Calculated properties

| Formula | Symmetry | Case | Functional | Remark | Magnetic moment [μ_B/atom] |
|---|---|---|---|---|---|
| Fe₅ZrNb₄ | P4/mmm, no. 123 | at 6 GPa | r2SCAN | - | 0.5 |
| barium chromate(V) | R3̄m, no. 166 | +1.5% biaxial strain in the (10-10) plane | HSE06 | - | 0.2 |
| NiPt₆FeMn | Fmm2, no. 42 | - | PBEsol | - | 1.0 |
| D019 InNi₃ | - | at 16 GPa | BLYP | - | 0.1 |
| Co₃Ag₂ | I4/mmm, no. 139 | - | MVS | - | 1.1 |
| Co₃BaO₄ | Cmmm, no. 65 | - | AM05 | - | 0.6 |
| FeBi₂ScO₆ | R3̄, no. 148 | on the lattice of TiBi2FeO6 | r2SCAN | - | 0.5 |
| AlCo₃ | P4/mmm, no. 123 | - | HSE06 | - | 1.3 |
| RbTlRuF6 | F-43m | on the lattice of KTlRuF6 | PBEsol | - | 0.2 |
| FeLiCsS₂ | Cmme, no. 67 | spins parallel | r2SCAN | - | 0.8 |
| FeNb₃Y₂Ge₄ | C222, no. 21 | on the lattice of Y2TaNb3Ge4 | PBEsol | - | 0.2 |
| Pd5Ni7 | Cmmm | on the lattice of Co5Ni7 | r2SCAN | - | 0.6 |
| CuCoTi₂ | I4/mmm, no. 139 | - | PBEsol | - | 0.1 |
| Co₃Mo | I4/mmm, no. 139 | on the lattice of MoPt3 | r2SCAN | doubtful | 1.2 |
| Ni₆TiGe₆ | P6/mmm, no. 191 | - | HISS | - | 0.1 |
| Co₆RhRu₃ | P3m1, no. 156 | - | r2SCAN | - | 1.0 |